## α-cristobalite SiO$_2$(101) slab bearing 4.9 single silanols (≡Si-OH) per square nanometer of surface, loss peak (mostly the O-H stretch of weakly hydrogen-bonded OH bonded to Si; the lower in wavenumber of 2 such) in the infrared difference spectrum (after less before, reacting groups only, field normal to the surface, 20 cm-1 line width) of the step Hf-O-H* + ZrCl4 → Hf-O-ZrCl3* + HCl (earlier: HfCl4 binds at O-H and loses Cl as HCl, then H2O replaces the grafted group's Cl with OH, releasing HCl (three times)), A$_{cell}$ = 1.6 nm²
r2SCAN+rVV10 results
remark: such values missed their lab check in r2SCAN+rVV10; the product may have lower forms
wave number (harmonic): 3671 cm-1